DFT results

We ran LAK on r2SCAN geometries on a Ga atom (bonded to 4 O; 3.07 Å from the defect) (the lower in coupling of 2 such) at an O vacancy (charge +2; the missing O was bonded to 1 Ga and 2 Zn; nearest metals Zn at 2.3 Å, Zn at 2.4 Å, Zn at 2.9 Å, Ga at 3.0 Å and Ga at 3.1 Å) in amorphous oxide with a metal composition of In:Ga:Zn = 1:3:6 (remark: such values missed their lab check; a learned potential made the glass; includes a lasting rearrangement of the glass) and found that its quadrupole coupling C_Q of ⁷¹Ga is -17.7 MHz.
We ran LAK on r2SCAN geometries on a Ga atom (neighbours O at 1.83, 1.84, 1.86 and 1.87 Å; nearest metal Ga at 2.88 Å; 2.1 Å from the defect) at an O vacancy (charge +2; the missing O was bonded to 4 Ga; nearest metals Ga at 2.0 Å, Ga at 2.1 Å, Ga at 2.3 Å, Ga at 2.4 Å and Ga at 3.6 Å) in a-GaZnO (Ga:Zn = 5:1) (remark: such values missed their lab check; a learned potential made the glass) and found that its quadrupole coupling C_Q of ⁷¹Ga is 15.5 MHz and its field-gradient asymmetry η is 0.72.
We ran HSE06 on r2SCAN geometries on a Ga atom (with a share of the trapped electrons; neighbours O at 1.85, 1.85 and 2.00 Å; nearest metal Ga at 2.43 Å; 1.7 Å from the defect) at an O vacancy (charge 0; the missing O was bonded to 1 In and 2 Ga; nearest metals Ga at 1.1 Å, Ga at 1.7 Å, In at 2.6 Å, In at 3.0 Å and Zn at 3.3 Å) in amorphous In-Ga-Zn oxide (In:Ga:Zn = 2:1:1) (remark: such values missed their lab check; a learned potential made the glass) and found that its quadrupole coupling C_Q of ⁷¹Ga is 26.6 MHz and its field-gradient asymmetry η is 0.24.
We ran r2SCAN with semicore states on a Ga atom (bonded to 5 O at 1.86 to 2.00 Å) in amorphous oxide with a metal composition of In:Ga:Zn = 1:4:1 (undefected host, quenched structure no. 3) (remark: such values missed their lab check; a learned potential made the glass) and found that its quadrupole coupling C_Q of ⁷¹Ga is 11.5 MHz.
We ran LAK on r2SCAN geometries on a Ga atom (bonded to 4 O; 3.13 Å from the defect) at an O vacancy with one H 3.8 Å away (charge -1; as H on metal; the missing O was bonded to 1 In, 1 Ga and 2 Zn; the metals nearest to the vacant site are Zn at 1.6 Å, In at 1.6 Å, Zn at 2.1 Å, Zn at 2.4 Å and Ga at 2.9 Å) in amorphous oxide with a metal composition of In:Ga:Zn = 1:1:4 (remark: such values missed their lab check; a learned potential made the glass; it may ionize in a larger cell; metals trap two of the electrons, and in HSE06 such forms are almost never as stable as charge +1) and found that its quadrupole coupling C_Q of ⁷¹Ga is 7.8 MHz.
We ran r²SCAN on a Ga atom (bonded to 4 O; 3.65 Å from the defect) at interstitial H (charge +1; as a hydroxyl; nearest metals Ga at 2.5 Å, In at 2.6 Å, Ga at 2.6 Å, Ga at 2.7 Å and In at 2.8 Å) in a-InGaO (In:Ga = 1:1) (remark: such values missed their lab check; a learned potential made the glass; includes a lasting rearrangement of the glass) and found that its quadrupole coupling C_Q of ⁷¹Ga is -8.2 MHz and its field-gradient asymmetry η is 0.48.
We ran LAK on r2SCAN geometries on a Ga atom (with a share of the trapped electrons; neighbours O at 1.89, 1.90 and 2.06 Å; nearest metal Zn at 2.42 Å; 3.33 Å from the defect) at interstitial H (charge -1; as a hydroxyl; nearest metals Ga at 2.4 Å, Zn at 2.4 Å, Zn at 2.8 Å, Zn at 3.0 Å and Zn at 3.1 Å) in a-GaZnO (Ga:Zn = 1:5) (remark: such values missed their lab check; a learned potential made the glass; metals trap two of the electrons, and in HSE06 such forms are almost never as stable as charge +1; includes a lasting rearrangement of the glass) and found that its quadrupole coupling C_Q of ⁷¹Ga is 24.6 MHz and its field-gradient asymmetry η is 0.79.
We ran HSE06 on r2SCAN geometries on a Ga atom (neighbours O at 1.80, 1.83 and 1.83 Å; H at 1.70 Å; nearest metal Zn at 3.16 Å; 1.7 Å from the defect) at an O vacancy holding one H (charge +1; as H on metal; the missing O was bonded to 1 In, 1 Ga and 1 Zn; nearest metals Ga at 1.9 Å, Zn at 1.9 Å, In at 2.2 Å, Ga at 3.5 Å and Ga at 3.5 Å) in amorphous InGaZnO₄ quenched at 3 K/ps (remark: such values missed their lab check; a learned potential made the glass) and found that its quadrupole coupling C_Q of ⁷¹Ga is 13.2 MHz and its field-gradient asymmetry η is 0.63.
We ran HSE06 on r2SCAN geometries on a Ga atom (bonded to 4 O; 3.84 Å from the defect) at an O vacancy holding one H (charge -1; as H on metal; the missing O was bonded to 3 Ga; nearest metals Ga at 2.0 Å, Ga at 2.2 Å, Ga at 2.2 Å, Ga at 3.4 Å and In at 3.5 Å) in a-InGaO (In:Ga = 1:5) (remark: such values missed their lab check; a learned potential made the glass; it may ionize in a larger cell; metals trap two of the electrons, and in HSE06 such forms are almost never as stable as charge +1; the sign means little, as η is near 1) and found that its quadrupole coupling C_Q of ⁷¹Ga is -14.4 MHz.
When a Ga atom (bonded to 4 O; to 5 O without the defect; 2.79 Å from the defect) at an O vacancy (charge 0; the missing O was bonded to 1 In and 2 Ga; nearest metals In at 1.7 Å, Ga at 1.8 Å, Ga at 2.8 Å, Ga at 3.1 Å and In at 3.3 Å) in a-InGaO (In:Ga = 1:2) is calculated with r²SCAN (remark: such values missed their lab check; a learned potential made the glass; includes a lasting rearrangement of the glass), the quadrupole coupling C_Q of ⁷¹Ga is -32.1 MHz and the field-gradient asymmetry η is 0.61.
When a Ga atom (bonded to 4 O at 1.80 to 1.87 Å) (the lower in coupling of 2 such) in a-GaZnO (Ga:Zn = 1:1) (undefected host, quenched structure no. 7) is calculated with LAK on r2SCAN geometries (remark: such values missed their lab check; a learned potential made the glass), the quadrupole coupling C_Q of ⁷¹Ga is -23.6 MHz.
We ran r2SCAN with semicore states on a Ga atom (bonded to 5 O at 1.86 to 2.10 Å) in am-Ga₂O₃ (undefected host, quenched structure no. 6) (remark: such values missed their lab check; a learned potential made the glass) and found that its quadrupole coupling C_Q of ⁷¹Ga is -19.4 MHz.
We ran r²SCAN on a Ga atom (bonded to 4 O; 3.80 Å from the defect) (the lower in coupling of 2 such) at an O vacancy with one H 3.9 Å away (charge -1; as H on metal; the missing O was bonded to 4 Zn; the metals nearest to the vacant site are Zn at 1.6 Å, Zn at 1.8 Å, Zn at 1.9 Å, Zn at 2.1 Å and Zn at 2.9 Å) in a-GaZnO (Ga:Zn = 1:2) (remark: such values missed their lab check; a learned potential made the glass; it may ionize in a larger cell; metals trap two of the electrons, and in HSE06 such forms are almost never as stable as charge +1) and found that its quadrupole coupling C_Q of ⁷¹Ga is -11.2 MHz and its field-gradient asymmetry η is 0.08.
We ran LAK on r2SCAN geometries on a Ga atom (bonded to 4 O at 1.81 to 1.86 Å) in amorphous In-Ga-Zn oxide (In:Ga:Zn = 2:3:1) (defect-free, quenched sample 5) (remark: such values missed their lab check; a learned potential made the glass) and found that its quadrupole coupling C_Q of ⁷¹Ga is 13.6 MHz.
We ran r²SCAN on a Ga atom (bonded to 4 O; 2.99 Å from the defect) at interstitial H (charge -1; as H on metal; nearest metals Zn at 1.7 Å, In at 2.0 Å, Ga at 3.0 Å, In at 3.3 Å and Zn at 3.4 Å) in amorphous oxide with a metal composition of In:Ga:Zn = 3:2:1 (remark: such values missed their lab check; a learned potential made the glass; usually not the lowest form at this charge; includes a lasting rearrangement of the glass) and found that its quadrupole coupling C_Q of ⁷¹Ga is 27.1 MHz and its field-gradient asymmetry η is 0.79.
We ran LAK on r2SCAN geometries on a Ga atom (bonded to 4 O at 1.82 to 1.86 Å) in amorphous oxide with a metal composition of In:Ga:Zn = 1:2:1 (undefected host, quenched structure no. 7) (remark: such values missed their lab check; a learned potential made the glass) and found that its quadrupole coupling C_Q of ⁷¹Ga is 11.7 MHz.
When a Ga atom (bonded to 5 O; 3.46 Å from the defect) at interstitial H (charge -1; as H on metal; nearest metals In at 1.8 Å, In at 2.0 Å, Ga at 3.2 Å, Zn at 3.3 Å and Ga at 3.5 Å) in amorphous oxide with a metal composition of In:Ga:Zn = 3:1:1 is calculated with HSE06 on r2SCAN geometries (remark: such values missed their lab check; a learned potential made the glass; usually not the lowest form at this charge; the sign means little, as η is near 1), the quadrupole coupling C_Q of ⁷¹Ga is -13.9 MHz.
When a Ga atom (with a share of the trapped electrons; neighbours O at 1.87, 1.93 and 1.93 Å; nearest metal Zn at 2.58 Å; 1.62 Å from the defect) at an O vacancy (charge 0; the missing O was bonded to 1 Ga and 2 Zn; nearest metals Zn at 1.6 Å, Ga at 1.6 Å, Zn at 2.1 Å, Zn at 3.3 Å and Ga at 3.3 Å) in amorphous In-Ga-Zn oxide (In:Ga:Zn = 1:1:2) is calculated with r²SCAN (remark: such values missed their lab check; a learned potential made the glass; includes a lasting rearrangement of the glass), the quadrupole coupling C_Q of ⁷¹Ga is -20.3 MHz and the field-gradient asymmetry η is 0.22.
We ran r2SCAN with semicore states on a Ga atom (bonded to 5 O at 1.85 to 2.33 Å) in amorphous In-Ga-Zn oxide (In:Ga:Zn = 1:3:2) (defect-free, quenched sample 8) (remark: such values missed their lab check; a learned potential made the glass) and found that its quadrupole coupling C_Q of ⁷¹Ga is 11.1 MHz.
When a Ga atom (bonded to 4 O; 3.57 Å from the defect) at interstitial H (charge -1; as a hydroxyl; nearest metals Zn at 2.4 Å, In at 2.7 Å, In at 2.8 Å, In at 2.8 Å and Ga at 3.4 Å) in amorphous In-Ga-Zn oxide (In:Ga:Zn = 4:2:3) is calculated with r²SCAN (remark: such values missed their lab check; a learned potential made the glass; it may ionize in a larger cell; metals trap two of the electrons, and in HSE06 such forms are almost never as stable as charge +1; includes a lasting rearrangement of the glass), the quadrupole coupling C_Q of ⁷¹Ga is 10.4 MHz and the field-gradient asymmetry η is 0.41.
We ran HSE06 on r2SCAN geometries on a Ga atom (bonded to 4 O; 3.79 Å from the defect) at interstitial H (charge +1; as a hydroxyl; nearest metals Ga at 2.3 Å, Ga at 2.6 Å, Ga at 2.7 Å, Ga at 3.1 Å and Ga at 3.3 Å) in a-GaZnO (Ga:Zn = 2:1) (remark: such values missed their lab check; a learned potential made the glass; includes a lasting rearrangement of the glass) and found that its quadrupole coupling C_Q of ⁷¹Ga is -16.4 MHz.
We ran r²SCAN on a Ga atom (bonded to 4 O; 3.71 Å from the defect) at an O vacancy (charge 0; the missing O was bonded to 3 In and 1 Ga; nearest metals Ga at 1.6 Å, In at 2.0 Å, In at 2.3 Å, In at 2.7 Å and Ga at 3.4 Å) in a-InGaO (In:Ga = 3:1) (remark: such values missed their lab check; a learned potential made the glass; it may ionize in a larger cell) and found that its quadrupole coupling C_Q of ⁷¹Ga is -17.1 MHz and its field-gradient asymmetry η is 0.89.